{"compound": "C19H16N4O", "space_group": "Cc", "method": "r2SCAN + spin-orbit coupling", "valence spin splitting [meV]": 0.00, "conduction spin splitting [meV]": 0.00}